Calculations on tricarbonyl(trimethylenemethane)ruthenium adsorbed on a full inhibitor layer of benzotriazole (bound by benzotriazole → C6H5N3*; 1.9 per nm²) on Ru (0001), bare (1.57 nm² periodic slab model) with r2SCAN+rVV10 yield a closest approach of the molecule's H to any surface Ru atom of 2.43 Å, a height of the precursor's Ru relative to the undisturbed layer's topmost non-H atom of 1.7 Å and a Q_Bader(adsorbate) of -0.06 e.